First-principles data

According to AM05, SrYIr4 (F-43m, No. 216) has a D(E) averaged from about 0.4 eV below to about 0.4 eV above EF of 0.802 states/eV per atom.

At the DFT-PBEsol level, FrPbSb (C2/m) shows a D(E) averaged from about 0.4 eV below to about 0.4 eV above EF of 0.221 states/eV per atom.

According to hybrid DFT (HSE06), C substituting for N in Y5N (R-3m) (1 in 4) has a D(E) averaged from about 0.4 eV below to about 0.4 eV above EF of 0.904 states/eV per atom.

According to hybrid DFT (HSE06), a neutral vacant Pt site (site 1 of 4) in Ca2Pt7ZnP3 (I-4m2, No. 119) (26 atoms per supercell) has a D(E) averaged from about 0.4 eV below to about 0.4 eV above EF of 0.261 states/eV per atom.

At the DFT (LDA) level, Hf4BN3 (Pm-3m, No. 221) shows a D(E) averaged from about 0.4 eV below to about 0.4 eV above EF of 0.277 states/eV per atom.

According to N12, a neutral vanadium-on-Mo antisite in a sheet of MoVS4 (36 atoms per supercell) has a D(E) averaged from about 0.4 eV below to about 0.4 eV above EF of 0.579 states/eV per atom.

According to PBEsol+SOC, Ag at the Rh position (site 1 of 5) in FeIr3Rh12 (P4/mmm, No. 123) (with 8.33% silver) has a D(E) averaged from about 0.4 eV below to about 0.4 eV above EF of 1.242 states/eV per atom, a net μ_spin per cell of 3.787 μB, a largest on-site spin moment of 3.059 μB and a largest single-atom μ_orb (magnitude) of 0.048 μB.

At the mBEEF level, Zr3RuLiZn (I4/mmm, No. 139) shows a D(E) averaged from about 0.4 eV below to about 0.4 eV above EF of 0.702 states/eV per atom and a Zr3RuZn2–Zr3RuLi2 mixing energy (P4/mmm endmembers as reference) of -37.62 meV/atom.

At the r²SCAN-L level, MgYScAl (F-43m, No. 216) shows a D(E) averaged from about 0.4 eV below to about 0.4 eV above EF of 0.647 states/eV per atom.

According to LAK, Re substituting for Ni in B2 NiAl (Pm-3m) (1 in 16) has a D(E) averaged from about 0.4 eV below to about 0.4 eV above EF of 0.477 states/eV per atom.

According to hybrid DFT (HSE06), Cd substituting for Mg (next to 3 Mg, 3 Pd and 1 Zn) in Mg6Pd2Zn (P-3m1) (1 in 24) has a D(E) averaged from about 0.4 eV below to about 0.4 eV above EF of 0.256 states/eV per atom.

At the DFT-PBEsol level, N substituting for P (site 1 of 2) in In6P2As3Sb (P3m1) (1 in 6) shows a D(E) averaged from about 0.4 eV below to about 0.4 eV above EF of 0.455 states/eV per atom.

According to hybrid DFT (HSE06), ScNiZnAl (Imm2, No. 44) has a D(E) averaged from about 0.4 eV below to about 0.4 eV above EF of 0.344 states/eV per atom.

At the vdW-DF level, SrPtAl2Si (I4mm, No. 107) shows a D(E) averaged from about 0.4 eV below to about 0.4 eV above EF of 0.343 states/eV per atom.

At the hybrid DFT (HSE06) level, a neutral Ru-on-Ta antisite (site 4 of 4) in Ta15Ru (Pm-3m) (32-atom cell) shows a D(E) averaged from about 0.4 eV below to about 0.4 eV above EF of 0.885 states/eV per atom.

According to DFT (LDA), Ca3Mg4Ge4 (C2/m, No. 12) has a D(E) averaged from about 0.4 eV below to about 0.4 eV above EF of 0.186 states/eV per atom.